{"formula": "tetragonal CuAgAl₂Te₄", "sg": "I4̄", "xc": "DFT (PBEsol)", "elastic-constant Debye temperature T_D [K]": 217.4}
{"formula": "trigonal TaMoAs₂", "sg": "P3̄m1", "xc": "DFT (PBEsol)", "elastic-constant Debye temperature T_D [K]": 435.6}
{"formula": "monoclinic YHOSe", "sg": "P2₁/m", "xc": "DFT (PBEsol)", "elastic-constant Debye temperature T_D [K]": 314.7}
{"formula": "orthorhombic Sr₂Rh₃Sb₄", "sg": "Fmmm", "xc": "DFT (PBEsol)", "elastic-constant Debye temperature T_D [K]": 253.5}
{"formula": "orthorhombic MoCu₄Ni₃", "sg": "Pmm2", "xc": "PET-OMat-S (machine-learned potential)", "elastic-constant Debye temperature T_D [K]": 371.3}
{"formula": "Pt4Cu5Ge", "sg": "P-1", "xc": "DFT (PBEsol)", "elastic-constant Debye temperature T_D [K]": 298.5}
{"formula": "orthorhombic Sc₃GaO", "sg": "Cmcm", "xc": "DFT (PBEsol)", "elastic-constant Debye temperature T_D [K]": 528.8}
{"formula": "monoclinic CdFeGe₂O₆", "sg": "C2/c", "xc": "PET-OMat-S (machine-learned potential)", "elastic-constant Debye temperature T_D [K]": 380.8}
{"formula": "orthorhombic TlInCuCl₂Br₂", "sg": "Cmcm", "xc": "PET-OMAD-S (machine-learned potential)", "elastic-constant Debye temperature T_D [K]": 152.0}
{"formula": "orthorhombic SrZnGa", "sg": "Imm2", "xc": "DFT (PBEsol)", "elastic-constant Debye temperature T_D [K]": 276.5}
{"formula": "tetragonal Cu₂CoBr₄", "sg": "I4̄2m", "xc": "DFT (PBEsol)", "elastic-constant Debye temperature T_D [K]": 177.1}
{"formula": "rhombohedral SnGe₃S₆SeTe", "sg": "R3m", "xc": "PET-OMat-S (machine-learned potential)", "elastic-constant Debye temperature T_D [K]": 282.9}